Calculated properties

With binary-encounter-Bethe (BEB) theory on G0W0 levels//ωB97X-D3(BJ), we obtain for gaseous BeF2 (name: beryllium difluoride) (remark: not checked against measurements) an electron-impact total ionization cross section (TICS) at 500 eV of 2.30 Å² and an electron-impact total ionization cross section (TICS) at 1000 eV of 1.47 Å².